{"compound": "zircon ScVO4", "method": "r2SCAN", "Wulff shape elongation": 1.28, "equilibrium crystal shape (ECS) flatness": 1, "relative area of the most exposed facet family in the Wulff construction [%]": 46, "weighted surface energy γ̄ (Wulff shape) [J m-2]": 0.75, "E_f of a 5 nm nanoparticle [eV per atom]": -3.065, "sphericity of the Wulff shape": 0.895}
{"compound": "CaHgO2", "space_group": "#166", "method": "r2SCAN", "Wulff shape elongation": 2.14, "equilibrium crystal shape (ECS) flatness": 1, "relative area of the most exposed facet family in the Wulff construction [%]": 100, "weighted surface energy γ̄ (Wulff shape) [J m-2]": 0.48, "E_f of a 5 nm nanoparticle [eV per atom]": -1.837}
{"compound": "La6FeSn2", "space_group": "#225", "method": "r2SCAN", "Wulff shape elongation": 1, "equilibrium crystal shape (ECS) flatness": 1, "weighted surface energy γ̄ (Wulff shape) [J m-2]": 0.684, "E_f of a 5 nm nanoparticle [eV per atom]": -0.295, "sphericity of the Wulff shape": 0.93}
{"compound": "Pd4Al3Si", "space_group": "#146", "method": "r2SCAN", "Wulff shape elongation": 1.06, "equilibrium crystal shape (ECS) flatness": 1, "relative area of the most exposed facet family in the Wulff construction [%]": 28, "weighted surface energy γ̄ (Wulff shape) [J m-2]": 1.49, "E_f of a 5 nm nanoparticle [eV per atom]": -0.651, "sphericity of the Wulff shape": 0.94}
{"compound": "KTa(PO4)2", "space_group": "#12", "method": "r2SCAN+rVV10", "remark": "with most of the surface rearranged", "Wulff shape elongation": 1.09, "equilibrium crystal shape (ECS) flatness": 2.46, "relative area of the most exposed facet family in the Wulff construction [%]": 43, "weighted surface energy γ̄ (Wulff shape) [J m-2]": 0.58, "E_f of a 5 nm nanoparticle [eV per atom]": -2.611}
{"compound": "Ti3O5", "space_group": "#12", "method": "r2SCAN+rVV10", "Wulff shape elongation": 1.05, "equilibrium crystal shape (ECS) flatness": 1.12, "relative area of the most exposed facet family in the Wulff construction [%]": 34, "weighted surface energy γ̄ (Wulff shape) [J m-2]": 1.214, "E_f of a 5 nm nanoparticle [eV per atom]": -3.171, "sphericity of the Wulff shape": 0.89}
{"compound": "YMnCo3B", "space_group": "#191", "method": "r2SCAN", "Wulff shape elongation": 1.04, "equilibrium crystal shape (ECS) flatness": 1, "relative area of the most exposed facet family in the Wulff construction [%]": 43, "weighted surface energy γ̄ (Wulff shape) [J m-2]": 2.06, "E_f of a 5 nm nanoparticle [eV per atom]": -0.058, "sphericity of the Wulff shape": 0.97}
{"compound": "ordered Sc1.5Al0.5N", "space_group": "#194", "method": "r2SCAN", "Wulff shape elongation": 1.38, "equilibrium crystal shape (ECS) flatness": 1, "relative area of the most exposed facet family in the Wulff construction [%]": 55, "weighted surface energy γ̄ (Wulff shape) [J m-2]": 1.584, "E_f of a 5 nm nanoparticle [eV per atom]": -1.385, "sphericity of the Wulff shape": 0.92}
{"compound": "Lu5Te7", "space_group": "#12", "method": "r2SCAN", "Wulff shape elongation": 1, "equilibrium crystal shape (ECS) flatness": 1.218, "relative area of the most exposed facet family in the Wulff construction [%]": 56, "weighted surface energy γ̄ (Wulff shape) [J m-2]": 0.41, "E_f of a 5 nm nanoparticle [eV per atom]": -1.349, "sphericity of the Wulff shape": 0.84}
{"compound": "Zr3N2", "space_group": "R-3c", "method": "r2SCAN", "Wulff shape elongation": 1.13, "equilibrium crystal shape (ECS) flatness": 1, "weighted surface energy γ̄ (Wulff shape) [J m-2]": 2.023, "E_f of a 5 nm nanoparticle [eV per atom]": -1.346, "sphericity of the Wulff shape": 0.94}
{"compound": "Nb4AlC3", "space_group": "P63/mmc", "method": "r2SCAN+rVV10", "Wulff shape elongation": 1.11, "equilibrium crystal shape (ECS) flatness": 1, "relative area of the most exposed facet family in the Wulff construction [%]": 42, "weighted surface energy γ̄ (Wulff shape) [J m-2]": 2.62, "E_f of a 5 nm nanoparticle [eV per atom]": -0.398, "sphericity of the Wulff shape": 0.93}
{"compound": "La4SiTe3", "space_group": "I4/mmm", "method": "r2SCAN+rVV10", "Wulff shape elongation": 1.08, "equilibrium crystal shape (ECS) flatness": 1, "weighted surface energy γ̄ (Wulff shape) [J m-2]": 0.66, "E_f of a 5 nm nanoparticle [eV per atom]": -1.429, "sphericity of the Wulff shape": 0.83}
{"compound": "cubic double perovskite Ba2MgOsO6", "method": "r2SCAN", "Wulff shape elongation": 1, "equilibrium crystal shape (ECS) flatness": 1, "weighted surface energy γ̄ (Wulff shape) [J m-2]": 1.101, "E_f of a 5 nm nanoparticle [eV per atom]": -2.346}
{"compound": "Sc4Ga2O", "space_group": "#139", "method": "r2SCAN+rVV10", "Wulff shape elongation": 1, "equilibrium crystal shape (ECS) flatness": 1.25, "relative area of the most exposed facet family in the Wulff construction [%]": 28, "weighted surface energy γ̄ (Wulff shape) [J m-2]": 1.439, "E_f of a 5 nm nanoparticle [eV per atom]": -1.158, "sphericity of the Wulff shape": 0.94}
{"compound": "MnPt5Ge", "space_group": "#123", "method": "r2SCAN", "Wulff shape elongation": 1, "equilibrium crystal shape (ECS) flatness": 1.2, "weighted surface energy γ̄ (Wulff shape) [J m-2]": 1.666, "E_f of a 5 nm nanoparticle [eV per atom]": -0.268, "sphericity of the Wulff shape": 0.94}
{"compound": "AgMg3Se4", "space_group": "#221", "method": "r2SCAN+rVV10", "Wulff shape elongation": 1, "equilibrium crystal shape (ECS) flatness": 1, "weighted surface energy γ̄ (Wulff shape) [J m-2]": 0.528, "E_f of a 5 nm nanoparticle [eV per atom]": -1.020}
{"compound": "NaCl-type ScO", "method": "r2SCAN", "Wulff shape elongation": 1, "equilibrium crystal shape (ECS) flatness": 1, "weighted surface energy γ̄ (Wulff shape) [J m-2]": 1.143, "E_f of a 5 nm nanoparticle [eV per atom]": -3.020, "sphericity of the Wulff shape": 0.97}
{"compound": "Ag3Mn(IO3)6", "space_group": "#2", "method": "r2SCAN", "Wulff shape elongation": 1.15, "equilibrium crystal shape (ECS) flatness": 1.07, "relative area of the most exposed facet family in the Wulff construction [%]": 20, "weighted surface energy γ̄ (Wulff shape) [J m-2]": 0.38, "E_f of a 5 nm nanoparticle [eV per atom]": -0.410, "sphericity of the Wulff shape": 0.918}
{"compound": "TiFe14Al", "space_group": "#65", "method": "r2SCAN", "Wulff shape elongation": 1.03, "equilibrium crystal shape (ECS) flatness": 1.025, "weighted surface energy γ̄ (Wulff shape) [J m-2]": 2.45, "E_f of a 5 nm nanoparticle [eV per atom]": 0.150, "sphericity of the Wulff shape": 0.97}
{"compound": "K2GeAs2", "space_group": "#72", "method": "r2SCAN+rVV10", "Wulff shape elongation": 1.45, "equilibrium crystal shape (ECS) flatness": 1.17, "relative area of the most exposed facet family in the Wulff construction [%]": 27, "weighted surface energy γ̄ (Wulff shape) [J m-2]": 0.36, "E_f of a 5 nm nanoparticle [eV per atom]": -0.423, "sphericity of the Wulff shape": 0.91}
{"compound": "Sc6SbS5", "space_group": "#12", "method": "r2SCAN+rVV10", "Wulff shape elongation": 1, "equilibrium crystal shape (ECS) flatness": 1.01, "relative area of the most exposed facet family in the Wulff construction [%]": 67, "weighted surface energy γ̄ (Wulff shape) [J m-2]": 0.71, "E_f of a 5 nm nanoparticle [eV per atom]": -1.806, "sphericity of the Wulff shape": 0.81}
{"compound": "LiRhBi2", "space_group": "#164", "method": "r2SCAN", "remark": "with most of the surface rearranged", "Wulff shape elongation": 1, "equilibrium crystal shape (ECS) flatness": 1.2, "relative area of the most exposed facet family in the Wulff construction [%]": 87, "weighted surface energy γ̄ (Wulff shape) [J m-2]": 0.503, "E_f of a 5 nm nanoparticle [eV per atom]": -0.223, "sphericity of the Wulff shape": 0.91}
{"compound": "LaAsTe", "space_group": "#62", "method": "r2SCAN+rVV10", "Wulff shape elongation": 1.09, "equilibrium crystal shape (ECS) flatness": 1.07, "relative area of the most exposed facet family in the Wulff construction [%]": 24, "weighted surface energy γ̄ (Wulff shape) [J m-2]": 0.85, "E_f of a 5 nm nanoparticle [eV per atom]": -1.334, "sphericity of the Wulff shape": 0.959}
{"compound": "Nb3Cd2N", "space_group": "#213", "method": "r2SCAN", "Wulff shape elongation": 1, "equilibrium crystal shape (ECS) flatness": 1, "relative area of the most exposed facet family in the Wulff construction [%]": 41, "weighted surface energy γ̄ (Wulff shape) [J m-2]": 1.91, "E_f of a 5 nm nanoparticle [eV per atom]": -0.196, "sphericity of the Wulff shape": 0.98}